Simulation summary

## YBiV2O8 (I-4m2)
DFT-PBEsol results
ΔE_f: -2.6 eV/atom

## La2Ni2GeP (P-6m2)
DFT (LDA) results
ΔE_f: -1.0 eV/atom

## LaLuS2 (R-3m)
r2SCAN+rVV10 results
ΔE_f: -2.4 eV/atom

## Ti5Ir (P4/mmm)
PET-OMAD-S (machine-learned potential) results
ΔE_f: -0.3 eV/atom

## CaGaTaO5 (C2/c)
MACE-MPA-0 (machine-learned potential) results
ΔE_f: -2.9 eV/atom

## SnPtS4 (P3m1), superlattice with 1/1 periodicity
r2SCAN+rVV10 results
remark: doubtful: it includes the strain energy of another functional's geometry
ΔE_f: -0.5 eV/atom

## HfZrPt2Se4Te4 (Cm)
vdW-DF-cx results
remark: doubtful: it includes the strain energy of another functional's geometry
ΔE_f: -0.7 eV/atom

## MgZnTe2 (Pmn21)
SevenNet-l3i5 (machine-learned potential) results
ΔE_f: -0.7 eV/atom

## PbLa2SnO6 (R3)
PBEsol+D3 results
ΔE_f: -2.5 eV/atom

## SrCaMgAsP (Cmc21)
DFT-r2SCAN results
ΔE_f: -1.3 eV/atom

## SrCaGe2TeS3 (Pm)
DFT-r2SCAN results
ΔE_f: -1.1 eV/atom

## GdSeF (P4/nmm)
SevenNet-l3i5+D3(BJ) (machine-learned potential) results
ΔE_f: -3.0 eV/atom